Simulation summary

compound, symmetry, case, method, computed largest gap near E_F [eV], computed energy of the lowest unoccupied state relative to the highest occupied state [eV]
CdHg2Zn3Se6, Pmm2, "neutral Se vacancy (site 4 of 6), 24-atom cell", r²SCAN, 0.885, 0.885